Computed values

Calculations on rhombohedral Mg2HfTiO6 (R3) with MS0 yield an energy of mixing from MgTiO3 and MgHfO3 in the R-3 structure of 2.292 meV/atom.